Relaxed structures from a DFT study of one N2 molecule in amorphous Al3O3N

They can include metastable forms, forms that only their symmetry keeps from distorting, and reference structures, such as a clean host or a free molecule. Many lattices were held, and may come from another functional. Learned potentials proposed many of the starting structures, and made any amorphous part.

A cell of the film with one added N2 (48 Al, 18 N and 48 O atoms), relaxed in r2SCAN+rVV10:
114
Lattice="10.7766 0.1565 -0.1228 0.1554 10.5228 -0.1041 -0.1265 -0.1055 10.3936" pbc="T T T"
O 0.741 7.328 -0.043
Al 1.266 9.19 -0.049
O 10.667 2.17 0.227
N 9.811 4.871 0.514
O 1.85 0.247 0.554
Al 3.398 4.589 0.667
N 5.9 1.508 0.751
Al 10.309 6.634 0.769
Al 7.676 0.85 0.943
N 2.172 3.197 0.952
O 8.966 7.706 1.039
Al 7.25 8.31 1.035
Al 0.429 3.6 1.065
O 10.362 10.16 1.13
O 4.776 9.254 1.151
Al 5.719 3.337 1.32
N 3.191 6.338 1.472
O 7.123 4.287 1.695
Al 10.357 1.303 1.791
O 8.675 2.051 1.789
Al 4.597 7.525 1.793
O 1.879 8.718 1.829
Al 5.057 0.356 1.993
Al 8.877 3.98 1.97
N 7.736 9.879 1.97
N 6.387 7.108 2.137
Al 9.452 9.071 2.074
Al 2.31 10.361 2.243
O 4.365 3.75 2.343
O 3.504 1.054 2.375
O 0.337 6.343 2.462
Al 2.96 2.727 2.625
O 10.536 3.463 2.616
Al 1.906 7.136 2.571
Al 6.944 5.564 2.949
O 0.84 0.849 3.091
O 8.72 5.378 3.228
O 4.451 8.125 3.504
O 9.725 8.243 3.624
O 5.821 0.729 3.681
Al 7.42 10.249 3.712
Al 10.016 6.454 3.826
N 6.743 3.338 3.903
Al 6.08 7.662 3.909
N 7.772 2.944 4.089
O 2.769 10.047 4.13
N 2.128 2.837 4.292
O 2.088 7.355 4.331
Al 0.39 3.518 4.405
O 8.8 0.093 4.642
Al 1.762 0.961 4.72
N 6.215 5.978 4.674
O 0.459 5.255 4.787
Al 3.358 8.554 4.804
N 7.068 8.839 4.851
Al 8.982 8.8 5.155
Al 5.625 1.249 5.388
O 3.407 5.145 5.506
Al 1.882 6.055 5.504
O 9.135 6.836 5.623
N 10.171 2.974 5.741
Al 9.067 1.387 5.826
O 4.944 2.826 5.795
Al 3.198 3.347 5.79
O 0.48 0.634 5.916
Al 7.528 6.094 5.945
O 7.244 1.775 6.05
Al 4.86 6.001 6.091
O 4.991 10.47 6.125
N 4.219 7.812 6.343
O 2.706 1.589 6.402
O 7.71 4.434 6.536
Al 5.994 8.909 6.474
O 10.16 8.929 6.511
Al 0.996 2.219 6.876
Al 6.334 3.21 6.968
O 1.82 3.823 7.015
Al 9.364 4.008 6.959
N 1.404 6.766 7.148
O 6.691 7.189 7.09
Al 10.241 7.132 7.217
O 2.31 9.707 7.154
Al 0.546 10.086 7.232
O 7.407 9.72 7.392
Al 3.53 0.382 7.532
O 9.418 0.705 7.453
O 5.337 4.81 7.459
Al 2.747 8.032 7.615
N 10.15 5.349 7.942
Al 1.262 5.124 8.081
Al 9.093 9.609 8.176
O 6.014 1.915 8.306
O 9.053 7.812 8.437
O 0.693 1.704 8.535
O 8.867 3.148 8.538
O 4.885 10.026 8.532
Al 7.361 7.423 8.73
Al 6.474 0.026 8.853
O 3.28 1.554 9.032
Al 9.683 1.622 9.027
O 0.066 9.66 8.957
Al 5.54 5.293 9.185
Al 8.918 4.791 9.272
O 7.354 5.674 9.274
N 2.802 8.356 9.431
O 2.269 5.151 9.524
O 8.19 0.516 9.645
Al 4.829 2.178 9.563
O 4.859 6.801 9.731
Al 4.689 8.65 9.716
N 6.667 8.763 9.764
Al 1.777 1.64 10.043
N 4.84 3.914 10.168
Al 2.384 6.785 10.196

A cell of the film with one added N2 (48 Al, 18 N and 48 O atoms), relaxed in r2SCAN+rVV10:
114
Lattice="10.7766 0.1565 -0.1228 0.1554 10.5228 -0.1041 -0.1265 -0.1055 10.3936" pbc="T T T"
O 0.798 7.266 -0.072
O 10.603 2.189 0.246
O 1.83 0.209 0.448
N 6.025 1.412 0.625
N 9.768 4.908 0.596
Al 3.449 4.518 0.696
Al 10.3 6.695 0.783
N 2.155 3.174 0.908
Al 7.922 0.725 1.005
Al 0.407 3.608 1.023
O 9.006 7.828 1.008
Al 7.245 8.245 1.053
O 4.745 9.183 1.101
O 9.903 10.432 1.282
Al 5.742 3.184 1.369
N 3.17 6.263 1.452
Al 4.675 7.378 1.67
O 1.868 8.723 1.741
Al 5.227 0.257 1.913
Al 10.36 1.458 1.906
O 8.632 2.09 1.952
O 7.047 4.079 2.038
N 7.501 9.828 2.034
Al 8.836 3.914 2.086
Al 2.435 10.351 2.107
O 3.619 1.019 2.203
N 6.454 6.984 2.151
Al 9.334 9.103 2.222
O 4.347 3.673 2.322
O 0.253 6.507 2.525
Al 1.918 7.121 2.496
Al 2.951 2.641 2.571
O 10.578 3.4 2.61
O 0.999 0.864 2.989
Al 6.921 5.468 3.095
O 8.706 5.224 3.369
O 4.494 8.067 3.386
O 5.819 0.866 3.638
O 9.169 8.035 3.657
N 0.216 9.246 3.657
Al 7.315 10.276 3.777
Al 9.908 6.413 3.868
Al 6.099 7.646 3.893
O 2.936 10.088 4.068
O 2.223 7.275 4.235
N 2.157 2.85 4.258
Al 0.409 3.528 4.409
N 0.753 9.073 4.619
O 8.885 10.577 4.576
Al 1.882 0.983 4.7
N 6.195 5.98 4.743
Al 3.446 8.53 4.691
O 0.445 5.273 4.761
N 6.907 8.887 4.924
Al 5.613 1.395 5.309
Al 8.768 8.758 5.266
O 3.398 5.182 5.541
Al 1.875 6.072 5.466
N 10.14 2.992 5.714
O 9.089 6.812 5.743
Al 8.997 1.432 5.795
O 4.938 2.951 5.755
Al 3.194 3.392 5.768
O 0.54 0.678 5.869
O 7.251 1.957 5.853
Al 7.474 6.108 6.037
Al 4.837 6.048 6.127
O 4.855 0.094 6.204
N 4.196 7.868 6.305
O 2.728 1.638 6.392
O 10.069 8.952 6.529
O 7.706 4.471 6.619
Al 5.905 9.02 6.551
Al 0.988 2.228 6.85
Al 6.326 3.281 6.924
O 1.774 3.846 6.947
Al 9.368 4.027 6.974
N 1.377 6.798 7.1
Al 10.227 7.138 7.249
O 6.639 7.231 7.154
O 2.303 9.769 7.182
Al 0.526 10.111 7.185
O 9.45 0.75 7.418
O 7.424 9.76 7.413
Al 3.562 0.419 7.499
O 5.316 4.879 7.513
Al 2.728 8.069 7.533
Al 1.274 5.138 8.05
N 10.171 5.353 7.982
O 6.053 1.954 8.221
Al 9.105 9.636 8.181
O 4.937 9.934 8.418
O 0.715 1.737 8.533
O 9.072 7.83 8.48
O 8.889 3.166 8.56
Al 7.392 7.441 8.747
Al 6.509 0.031 8.937
O 0.1 9.634 8.927
O 3.36 1.534 9.022
Al 9.7 1.641 9.028
Al 8.933 4.798 9.311
Al 5.564 5.293 9.254
O 7.368 5.697 9.317
O 2.355 5.097 9.438
N 2.859 8.27 9.353
Al 4.923 2.183 9.526
O 8.253 0.489 9.611
Al 4.718 8.626 9.702
N 6.669 8.742 9.784
Al 1.832 1.638 9.997
O 4.868 6.761 9.966
Al 2.452 6.698 10.149
N 4.92 3.88 10.218
Al 1.29 9.009 10.185

A cell of the film with one added N2 (48 Al, 18 N and 48 O atoms), relaxed in r2SCAN+rVV10:
114
Lattice="10.7766 0.1565 -0.1228 0.1554 10.5228 -0.1041 -0.1265 -0.1055 10.3936" pbc="T T T"
O 4.967 6.919 -0.114
O 0.703 7.336 -0.067
Al 1.224 9.207 -0.022
O 10.651 2.103 0.235
N 9.723 4.804 0.393
O 1.893 0.242 0.508
Al 3.405 4.55 0.671
Al 10.281 6.542 0.699
N 5.916 1.477 0.791
N 2.158 3.158 0.886
Al 7.686 0.806 0.954
Al 0.393 3.563 0.962
O 8.967 7.623 1.014
O 10.465 10.05 1.043
Al 7.254 8.206 1.079
O 4.793 9.251 1.174
Al 5.703 3.286 1.377
N 3.097 6.259 1.515
Al 10.362 1.207 1.747
Al 4.64 7.35 1.696
O 1.887 8.706 1.813
O 8.703 1.956 1.858
N 7.81 9.806 1.927
Al 5.052 0.333 1.998
Al 8.845 3.923 1.986
Al 9.491 9.003 1.997
O 7.065 4.035 2.111
N 6.438 7.006 2.216
Al 2.323 10.355 2.225
O 4.296 3.796 2.256
O 3.503 1.052 2.36
O 0.306 6.274 2.428
O 10.534 3.513 2.526
Al 1.871 7.115 2.55
Al 2.96 2.72 2.59
O 0.811 0.815 3.081
Al 6.916 5.478 3.139
O 8.72 5.326 3.3
O 4.402 8.047 3.401
O 5.916 0.702 3.568
O 9.748 8.238 3.585
Al 7.486 10.229 3.657
Al 9.985 6.474 3.759
Al 6.034 7.665 3.918
O 2.749 10.08 4.111
N 2.067 2.863 4.196
Al 0.4 3.521 4.264
O 1.965 7.385 4.308
O 9.046 10.58 4.458
Al 1.763 1.01 4.709
Al 3.315 8.549 4.664
N 6.155 6.001 4.768
N 7.087 8.853 4.815
O 4.732 2.827 4.934
O 0.301 5.247 4.909
Al 8.999 8.802 5.125
Al 5.696 1.463 5.166
O 3.369 5.256 5.37
Al 1.83 6.091 5.498
Al 9.293 1.395 5.639
N 10.24 3.02 5.608
Al 3.228 3.423 5.577
O 9.175 6.919 5.65
O 7.383 1.839 5.796
O 0.423 0.651 5.954
Al 7.493 6.212 5.979
Al 4.735 6.207 6.078
O 4.998 0.205 6.213
N 4.226 8.016 6.173
Al 9.721 4.603 6.31
O 2.68 1.637 6.352
Al 5.989 9.041 6.432
O 8.023 4.68 6.548
O 10.149 9.035 6.53
Al 1.024 2.33 6.86
O 1.85 3.926 6.902
N 4.954 3.662 7.048
N 1.438 6.849 7.138
O 6.723 7.344 7.08
O 2.406 9.74 7.144
Al 0.699 9.996 7.165
Al 10.302 7.2 7.285
Al 3.634 0.411 7.435
O 9.125 0.976 7.426
N 6.021 3.496 7.354
O 7.45 9.722 7.397
Al 7.541 2.145 7.55
Al 2.885 8.045 7.584
O 4.663 5.79 7.779
N 10.267 5.346 7.907
Al 1.374 5.171 8.066
Al 9.104 9.688 8.143
O 4.889 9.792 8.391
O 6.203 1.465 8.502
O 0.721 1.858 8.533
O 9.122 7.881 8.474
O 8.603 2.985 8.729
Al 7.428 7.435 8.69
O 0.072 9.885 8.868
Al 6.61 10.25 8.853
O 3.42 1.509 8.979
Al 8.856 4.716 9.048
Al 9.783 1.569 9.061
O 7.299 5.699 9.197
Al 5.437 5.458 9.305
N 2.801 8.303 9.415
O 2.299 5.146 9.539
Al 4.971 2.107 9.59
O 8.272 0.345 9.7
Al 4.644 8.611 9.792
N 6.637 8.638 9.8
Al 1.888 1.636 9.987
N 4.933 3.881 10.147
Al 2.35 6.769 10.242

A cell of the film with one added N2 (48 Al, 18 N and 48 O atoms), relaxed in r2SCAN+rVV10:
114
Lattice="10.7766 0.1565 -0.1228 0.1554 10.5228 -0.1041 -0.1265 -0.1055 10.3936" pbc="T T T"
O 0.737 7.301 -0.05
Al 1.335 9.149 -0.087
O 10.608 2.169 0.265
O 1.816 0.234 0.535
N 9.768 4.874 0.465
Al 3.403 4.553 0.71
N 5.907 1.477 0.767
Al 10.262 6.645 0.754
N 2.148 3.175 0.948
Al 7.703 0.826 1.002
Al 0.404 3.613 1.019
O 8.958 7.75 1.096
Al 7.221 8.299 1.102
O 4.758 9.243 1.197
Al 5.727 3.309 1.323
O 10.215 10.258 1.289
N 3.121 6.287 1.539
Al 4.634 7.408 1.72
O 7.079 4.294 1.75
O 1.806 8.727 1.812
Al 10.314 1.388 1.883
O 8.616 2.094 1.85
Al 8.835 3.995 1.947
Al 5.073 0.339 2.042
N 7.634 9.877 2.045
N 6.418 7.092 2.221
Al 9.384 9.089 2.191
Al 2.276 10.368 2.243
O 4.348 3.728 2.316
O 3.496 1.028 2.356
O 0.275 6.36 2.474
Al 2.957 2.695 2.62
O 10.528 3.463 2.579
Al 1.862 7.146 2.576
Al 6.911 5.542 3.04
O 0.85 0.893 3.117
O 8.7 5.336 3.252
O 4.414 8.073 3.471
O 9.617 8.19 3.745
O 5.795 0.834 3.765
Al 9.967 6.428 3.819
Al 7.35 10.325 3.77
N 6.662 3.424 4.041
Al 6.05 7.685 3.954
O 2.739 10.056 4.136
N 7.697 3.026 4.185
N 2.157 2.843 4.286
Al 0.445 3.499 4.334
O 1.994 7.399 4.336
O 8.807 0.139 4.609
Al 1.767 0.982 4.761
O 0.405 5.235 4.821
N 6.166 6.01 4.751
Al 3.33 8.55 4.751
N 7.037 8.892 4.898
Al 8.91 8.951 5.191
O 3.324 5.189 5.412
Al 5.641 1.409 5.502
Al 1.826 6.094 5.505
N 10.195 3.066 5.7
Al 9.241 1.407 5.804
Al 3.219 3.384 5.789
O 9.122 6.426 5.783
O 0.388 0.656 5.918
O 4.9 2.901 5.878
O 7.386 1.721 6.11
Al 7.336 6.041 6.131
Al 4.714 6.059 6.069
O 4.868 0.047 6.288
N 4.177 7.893 6.303
O 2.618 1.58 6.41
Al 9.555 4.63 6.395
O 10.097 8.874 6.513
Al 5.973 8.982 6.528
O 7.771 4.419 6.723
Al 0.966 2.303 6.913
O 1.854 3.858 7.018
O 6.738 7.339 7.149
N 1.391 6.78 7.172
O 2.264 9.734 7.195
Al 0.505 10.069 7.238
Al 10.259 7.144 7.338
Al 3.517 0.393 7.526
O 9.443 0.713 7.494
Al 7.179 2.842 7.467
O 7.424 9.756 7.46
O 5.103 5.276 7.576
Al 2.747 8.055 7.603
N 10.214 5.289 7.982
Al 1.316 5.126 8.114
Al 9.071 9.639 8.289
O 6.088 1.767 8.411
O 9.087 7.825 8.541
O 4.86 9.954 8.533
O 0.645 1.813 8.58
O 8.526 3.015 8.717
Al 7.392 7.446 8.78
Al 6.601 10.47 8.854
O 3.289 1.538 9.028
O 0.085 9.626 8.969
Al 9.654 1.635 9.086
Al 8.877 4.726 9.176
Al 5.468 5.384 9.263
O 7.33 5.698 9.274
N 2.821 8.292 9.432
O 2.315 5.133 9.546
Al 4.838 2.166 9.569
O 8.228 0.43 9.709
Al 4.669 8.654 9.799
N 6.647 8.742 9.82
Al 1.78 1.641 10.044
N 4.854 3.898 10.164
Al 2.383 6.743 10.247
O 4.854 6.808 10.159

A cell of the film (48 Al, 16 N and 48 O atoms), relaxed in r2SCAN+rVV10:
112
Lattice="10.7766 0.1565 -0.1228 0.1554 10.5228 -0.1041 -0.1265 -0.1055 10.3936" pbc="T T T"
O 0.723 7.279 -0.066
Al 1.264 9.158 -0.071
O 10.587 2.123 0.222
O 1.832 0.234 0.502
N 9.709 4.812 0.465
N 5.915 1.454 0.709
Al 3.402 4.544 0.684
Al 10.257 6.578 0.727
N 2.129 3.165 0.89
Al 7.69 0.798 0.961
Al 0.369 3.56 0.992
O 8.942 7.67 1.049
Al 7.218 8.25 1.068
O 4.791 9.229 1.176
O 10.347 10.089 1.164
Al 5.695 3.248 1.372
N 3.123 6.266 1.507
Al 4.649 7.367 1.684
Al 10.353 1.239 1.778
O 1.867 8.7 1.783
O 8.674 1.964 1.887
Al 5.074 0.334 1.989
Al 8.834 3.889 2.034
N 7.701 9.833 1.988
O 7.044 4.021 2.11
Al 9.413 9.014 2.109
N 6.435 7.007 2.195
Al 2.317 10.34 2.208
O 3.506 1.027 2.316
O 4.298 3.712 2.303
O 0.278 6.336 2.444
Al 1.871 7.122 2.547
Al 2.913 2.678 2.572
O 10.544 3.467 2.565
O 0.86 0.847 3.061
Al 6.921 5.478 3.114
O 8.713 5.28 3.3
O 4.43 8.046 3.432
O 5.861 0.868 3.648
O 9.634 8.173 3.696
Al 7.392 10.323 3.703
Al 9.976 6.414 3.795
Al 6.064 7.657 3.919
O 2.77 10.057 4.101
N 2.138 2.834 4.241
Al 0.444 3.51 4.307
O 1.993 7.404 4.303
O 8.832 0.124 4.572
Al 1.779 0.978 4.716
Al 3.345 8.539 4.707
O 0.412 5.243 4.812
N 6.164 5.987 4.753
N 7.05 8.889 4.839
Al 8.929 8.941 5.143
Al 5.682 1.492 5.359
O 3.323 5.211 5.383
Al 1.83 6.112 5.486
Al 9.246 1.427 5.731
O 4.908 2.964 5.712
N 10.187 3.081 5.653
Al 3.223 3.399 5.719
O 9.138 6.46 5.766
O 0.405 0.674 5.874
O 7.419 1.865 5.904
Al 4.719 6.061 6.063
Al 7.353 6.067 6.108
O 4.928 0.12 6.208
N 4.186 7.911 6.269
O 2.64 1.6 6.363
Al 9.569 4.649 6.362
O 10.11 8.891 6.477
Al 5.981 9.02 6.474
O 7.791 4.461 6.707
Al 0.977 2.309 6.864
O 1.854 3.869 6.971
O 6.734 7.358 7.12
N 1.4 6.796 7.151
O 2.287 9.761 7.156
Al 0.526 10.088 7.196
Al 10.272 7.155 7.314
O 9.43 0.736 7.429
Al 7.212 2.861 7.368
O 7.437 9.781 7.402
Al 3.561 0.419 7.453
O 5.081 5.277 7.577
Al 2.756 8.081 7.582
N 10.227 5.294 7.966
Al 1.334 5.131 8.085
Al 9.083 9.646 8.215
O 6.121 1.791 8.329
O 0.665 1.803 8.533
O 9.089 7.84 8.497
O 4.882 9.943 8.454
O 8.54 3.01 8.649
Al 7.398 7.453 8.747
Al 6.615 10.471 8.807
O 0.084 9.649 8.918
O 3.34 1.558 8.98
Al 9.659 1.629 9.026
Al 8.873 4.711 9.145
Al 5.478 5.391 9.254
O 7.335 5.705 9.252
N 2.815 8.305 9.412
Al 4.894 2.196 9.517
O 2.347 5.139 9.508
O 8.235 0.429 9.671
Al 4.67 8.66 9.763
N 6.651 8.745 9.788
Al 1.821 1.629 9.985
O 4.866 6.817 10.147
N 4.912 3.905 10.194
Al 2.377 6.752 10.222

A cell of the film with one added N2 (48 Al, 18 N and 48 O atoms), relaxed in r2SCAN+rVV10:
114
Lattice="10.8304 -0.0225 -0.1457 -0.0193 10.6242 0.0151 -0.1452 0.0149 10.4436" pbc="T T T"
Al 6.601 0.913 0.038
Al 8.25 7.053 -0.003
O 9.36 3.252 0.089
Al 2.103 8.986 0.132
Al 9.05 10.287 0.218
N 3.995 3.57 0.333
Al 0.511 5.864 0.396
O 9.263 8.508 0.443
Al 1.408 1.119 0.524
O 7.473 5.34 0.539
O 3.717 8.08 0.46
O 5.341 10.396 0.548
O 1.042 7.489 0.647
N 4.047 2.512 0.671
O 6.622 2.618 0.735
Al 5.897 6.064 0.789
N 6.597 7.793 0.798
O 8.027 0.605 1.312
Al 3.87 0.531 1.435
N 4.28 5.841 1.581
Al 10.669 8.489 1.58
O 1.305 9.59 1.675
Al 9.8 3.654 1.826
O 0.056 5.105 1.921
O 2.269 1.474 2.109
Al 4.02 7.542 2.34
O 5.032 1.23 2.603
Al 6.423 2.581 2.59
Al 6.853 8.047 2.629
O 3.859 9.579 2.624
O 9.8 9.789 2.621
O 10.759 2.566 2.85
O 10.713 7.343 2.941
Al 8.28 0.234 3.003
N 8.32 3.647 2.984
O 2.24 4.28 3.065
Al 3.896 4.878 3.081
Al 2.187 9.14 3.124
Al 1.09 5.921 3.22
O 7.991 6.797 3.161
N 2.477 7.324 3.318
Al 1.666 2.617 3.357
O 5.278 3.738 3.356
O 5.403 7.472 3.48
N 6.965 9.626 3.512
Al 5.212 10.392 3.635
O 7.061 1.492 3.841
Al 7.987 5.142 3.98
Al 9.446 7.249 4.103
Al 9.35 2.651 4.321
Al 10.455 10.059 4.289
O 9.429 0.854 4.389
O 1.43 10 4.419
N 4.068 5.547 4.849
O 9.384 5.707 4.927
O 1.102 5.818 5.04
Al 5.246 4.173 5.128
O 6.665 5.294 5.135
Al 2.654 6.681 5.098
N 9.294 8.754 5.108
O 2.187 2.18 5.163
Al 5.543 6.739 5.217
Al 7.549 9.335 5.236
N 4.327 10.437 5.306
O 10.585 3.382 5.356
Al 6.764 1.682 5.555
O 8.032 2.885 5.745
Al 3.731 1.481 5.867
O 6.26 8.286 5.868
Al 2.397 9.805 6.025
N 5.203 2.616 6.15
Al 10.714 5.126 6.101
N 7.071 0.09 6.444
N 2.767 8.002 6.411
Al 0.963 2.652 6.505
Al 10.103 8.643 6.698
Al 5.464 9.715 6.684
O 0.665 9.787 6.68
O 5.224 6.406 7.064
N 10.675 6.98 7.221
O 2.979 0.568 7.268
Al 8.176 3.449 7.38
O 1.149 4.193 7.41
O 9.363 4.692 7.441
Al 4.058 7.561 7.709
O 0.345 1.592 7.782
Al 1.493 7.67 7.833
Al 8.139 0.298 7.906
O 9.436 9.765 7.875
Al 5.153 2.936 8.061
Al 9.36 6.232 8.234
O 8.675 1.986 8.263
Al 6.245 5.79 8.333
O 3.547 3.477 8.376
N 4.773 9.172 8.396
Al 0.28 10.508 8.41
N 6.725 3.978 8.468
O 7.69 6.827 8.621
O 2.792 6.872 8.711
Al 3.85 0.234 8.837
O 5.29 1.384 8.938
O 1.251 9.054 8.94
Al 1.96 3.861 8.952
Al 10.204 2.184 9.293
O 7.513 10.509 9.5
O 5.038 6.089 9.605
O 9.646 6.089 9.945
N 10.478 0.489 10.042
O 1.033 2.727 10.021
Al 7.497 3.756 10.247
O 1.832 5.171 10.17
Al 5.218 8.819 10.243
N 2.717 0.166 10.306
Al 3.312 6.232 10.303

A cell of the film with one added N2 (48 Al, 18 N and 48 O atoms), relaxed in r2SCAN+rVV10:
114
Lattice="10.8304 -0.0225 -0.1457 -0.0193 10.6242 0.0151 -0.1452 0.0149 10.4436" pbc="T T T"
Al 6.68 0.975 -0.047
Al 8.269 7.051 0.018
Al 2.346 9.244 0.027
O 9.33 3.276 0.087
Al 9.083 10.167 0.126
Al 2.995 6.519 0.209
Al 0.506 5.56 0.448
O 3.758 8.254 0.445
O 9.418 8.419 0.44
Al 1.32 1.123 0.542
O 7.366 5.411 0.475
O 6.764 2.637 0.649
Al 5.774 6.238 0.633
O 5.423 -0.001 0.686
O 1.28 7.1 0.81
N 6.641 7.894 0.784
O 8.173 0.567 1.261
Al 3.837 0.813 1.396
N 4.223 5.689 1.472
O 1.464 9.451 1.575
O 4.527 2.399 1.734
Al 0.033 8.37 1.705
Al 9.727 3.546 1.853
O 0.056 4.929 2.019
O 2.104 1.473 2.108
Al 3.951 3.992 2.202
Al 6.427 2.745 2.46
Al 6.843 8.047 2.608
O 10.023 9.684 2.622
O 3.917 10.166 2.718
Al 8.528 -0.009 2.837
O 10.668 2.503 2.947
O 10.724 7.213 2.913
N 8.226 3.524 3.007
O 2.365 4.149 3.002
Al 2.455 9.172 3.048
Al 4.08 6.553 3.133
O 7.974 6.746 3.122
Al 1.148 5.895 3.235
O 5.444 4.008 3.279
Al 1.585 2.579 3.385
N 2.49 7.361 3.442
O 5.465 7.528 3.548
N 7.076 9.647 3.468
O 6.199 1.444 3.733
Al 5.34 10.398 3.758
Al 7.925 5.099 3.971
Al 9.435 7.189 4.053
O 9.319 0.745 4.323
Al 9.321 2.568 4.337
Al 10.577 9.984 4.342
O 1.546 9.927 4.391
N 4.126 5.771 4.844
O 9.388 5.628 4.863
Al 5.183 4.311 5.003
O 2.105 2.157 5.147
O 1.138 5.688 5.057
N 9.338 8.696 5.072
O 6.686 5.33 5.213
Al 7.65 9.45 5.221
Al 2.606 6.714 5.264
Al 5.65 6.86 5.326
O 10.514 3.287 5.439
N 4.368 10.438 5.386
Al 6.528 1.719 5.492
O 7.913 2.815 5.645
Al 3.669 1.486 5.837
O 6.395 8.404 5.865
N 5.048 2.749 6.12
Al 10.676 5.064 6.076
Al 2.438 9.765 6.052
N 7.062 0.188 6.387
Al 0.922 2.543 6.552
N 2.792 8.01 6.581
O 0.629 9.778 6.637
Al 10.09 8.582 6.687
Al 5.504 9.735 6.769
N 3.072 5.208 7.041
O 5.349 6.655 7.079
O 2.872 0.623 7.216
Al 8.114 3.447 7.288
O 9.339 4.674 7.398
N -0.111 6.966 7.378
O 1.159 3.999 7.542
N 3.934 4.716 7.554
O 0.254 1.536 7.823
O 9.384 9.742 7.821
Al 8.091 0.317 7.872
Al 1.504 7.689 7.914
Al 4.144 7.595 8.039
Al 5.127 3.016 8.087
O 8.601 2.011 8.248
Al 6.357 5.929 8.287
Al 9.439 6.183 8.269
N 6.714 4.077 8.407
Al 0.213 10.473 8.406
N 4.776 9.336 8.48
O 7.83 6.884 8.623
Al 3.809 0.675 8.796
O 5.525 1.424 8.829
O 3.455 2.74 8.775
O 2.712 6.951 8.915
O 1.194 9.076 9.019
Al 1.951 3.612 9.108
Al 10.105 2.145 9.3
O 5.095 6.404 9.428
O 7.528 10.443 9.477
N 10.451 0.44 10.016
O 9.692 5.988 9.985
O 0.854 2.706 10.14
Al 7.499 3.848 10.165
O 1.898 4.978 10.224
N 2.743 0.393 10.278
Al 5.21 9.018 10.343

A cell of the film with one added N2 (48 Al, 18 N and 48 O atoms), relaxed in r2SCAN+rVV10:
114
Lattice="10.8304 -0.0225 -0.1457 -0.0193 10.6242 0.0151 -0.1452 0.0149 10.4436" pbc="T T T"
Al 8.187 7.198 0.049
O 9.592 3.403 0.071
Al 2.086 8.944 0.084
Al 8.915 10.566 0.318
Al 1.41 1.106 0.428
Al 0.449 5.929 0.444
O 3.627 8.005 0.375
O 7.505 5.397 0.478
O 9.129 8.748 0.54
O 5.348 10.396 0.535
O 6.985 2.709 0.557
O 0.905 7.576 0.657
Al 5.894 6.008 0.788
N 6.52 7.776 0.849
O 4.788 2.075 1.146
Al 3.836 0.588 1.246
N 4.287 5.355 1.497
Al 10.651 8.665 1.567
O 8.178 0.891 1.686
O 1.407 9.613 1.651
O 2.308 1.471 1.921
Al 10.089 3.569 1.865
O 0.165 5.155 2.02
Al 4.544 3.544 2.073
Al 7.177 2.491 2.373
Al 6.702 7.986 2.662
O 3.963 10.103 2.691
O 10.025 9.88 2.755
O 10.396 7.439 2.855
N 8.617 3.513 2.998
O 6.042 3.888 3.038
Al 3.976 6.389 3.03
Al 2.447 9.193 3.011
Al 8.497 -0.004 3.119
O 0.201 2.503 3.104
O 7.798 6.661 3.148
Al 0.853 6.34 3.234
N 2.424 7.348 3.302
Al 1.988 2.226 3.449
N 1.902 4.304 3.55
O 5.307 7.418 3.55
N 7.024 9.555 3.547
O 3.776 2.908 3.574
O 6.396 1.398 3.74
Al 5.351 10.443 3.758
Al 7.765 4.944 3.91
Al 9.207 7.182 4.105
Al 9.524 2.593 4.352
O 1.577 9.95 4.357
O 9.4 0.811 4.506
Al 10.601 10.028 4.509
Al 4.98 4.052 4.731
N 1.903 4.315 4.681
N 3.969 5.648 4.787
O 9.208 5.624 4.899
O 0.862 6.179 5.079
N 9.23 8.699 5.124
O 6.507 5.166 5.153
Al 2.558 6.801 5.155
O 2.043 1.945 5.295
Al 5.531 6.66 5.326
Al 7.531 9.326 5.32
N 4.367 10.43 5.366
Al 6.587 1.718 5.517
O 10.55 3.434 5.486
O 7.956 2.836 5.613
Al 3.713 1.461 5.881
O 6.258 8.261 5.92
Al 2.372 9.829 6.014
N 5.067 2.713 6.135
Al 10.548 5.22 6.119
N 7.028 0.141 6.467
N 2.693 8.053 6.48
O 0.5 9.857 6.503
Al 0.939 2.661 6.598
Al 9.994 8.648 6.738
Al 5.463 9.696 6.739
O 5.144 6.42 7.1
O 2.898 0.537 7.249
Al 8.112 3.504 7.235
N 10.586 6.998 7.261
O 1.191 4.183 7.494
O 9.299 4.752 7.462
O 0.307 1.573 7.814
Al 3.998 7.57 7.771
Al 1.423 7.624 7.852
O 9.329 9.814 7.901
Al 8.068 0.431 7.969
Al 5.095 3.108 8.029
O 8.7 2.119 8.207
Al 6.221 5.856 8.345
Al 9.282 6.283 8.294
N 6.742 4.062 8.396
N 4.748 9.172 8.421
Al 0.167 10.521 8.444
O 7.645 6.934 8.641
O 3.682 3.786 8.741
O 2.71 6.794 8.692
Al 3.79 0.198 8.755
O 5.121 1.465 8.793
O 1.141 9.057 8.875
Al 2.007 3.935 9.056
Al 10.248 2.262 9.246
O 7.446 0.275 9.617
O 5.03 6.206 9.613
O 1.106 2.712 9.989
O 9.584 6.213 10.007
N 10.412 0.563 10.06
Al 7.722 3.892 10.096
N 2.678 0.119 10.189
O 1.768 5.213 10.283
Al 3.304 6.206 10.309
Al 5.098 8.774 10.327
Al 6.022 1.254 10.356
